| formula | space group | method | remark | excess enthalpy over a mechanical mixture of Immm LiC and Immm NaC [meV/atom] |
|---|---|---|---|---|
| Na₅LiC₆ | Imm2 | optB88-vdW | doubtful: it includes the strain energy of another functional's geometry | 24.27 |